HSE06 predicts that Pb2SeBr2 in P-3m1 has a calculated minimum direct energy gap of 2.00 eV. HSE06 predicts that ZnBeGeS4 in I-4 has a calculated minimum direct energy gap of 4.01 eV, a density of 3.35 g/cm³ and an energy above the convex hull of competing phases of 34 meV per atom.